Computed values

Formula & System & Theory & Remark & Nuclear quadrupole interaction constant C_Q(¹¹⁵In) [MHz] & EFG asymmetry parameter η \\
\hline
underdense amorphous InGaZnO$_4$ of density 4.75 g/cm³ & In atom (bonded to 5 O at 2.01 to 2.27 Å), defect-free, melt-quenched sample 4 & r2SCAN meta-GGA & such values missed their lab check, which had only other elements; a learned potential made the glass & -193 & 0.62 \\